At the rev-vdW-DF2 level, AgNCO [P-1, no. 2] shows an enthalpy of formation of 0.33 eV atom⁻¹. According to PBEsol, Tc3Si2Te6 [P-31c, no. 163] (remark: doubtful: a missing or small moment may come from starting with too little spin, or none) has an enthalpy of formation of 0.07 eV atom⁻¹. According to PET-MAD-S 1.6 (machine-learned potential), Hg4Mg3Se7 [R3m, no. 160] has a Voigt–Reuss–Hill shear modulus of 14.43 GPa, a modulus of elasticity (Hill average) of 39.28 GPa, a C11 of 70.22 GPa, a C12 of 36.61 GPa, a C13 of 33.02 GPa and a C33 of 77.16 GPa. According to SevenNet-l3i5 (machine-learned potential), Al5PtCo4 [P4/mmm, no. 123] (-1.6% biaxial strain parallel to (001)) has a volume per atom of 12.1 Å³ per atom.